Computed values

compound & space group & case & method & remark & binding energy to the dislocation (positive if they attract, charge 0) [eV] & binding energy to the dislocation (positive if they attract, charge +1) [eV] & binding energy to the dislocation (positive if they attract, charge -1) [eV] \\
\hline
SiC & P63mc & V on Si's site at the Si core of the Frank partial of vacancy type, 4H polytype, Burgers vector 1/4[0001], line along ⟨11-20⟩, fault plane (0001), lowest core structure found, one defect per 12.3 Å of line & HSE06 on r2SCAN geometries & the same calculation in r2SCAN missed its lab check in Si & 1.18 & 1.12 & 1.30 \\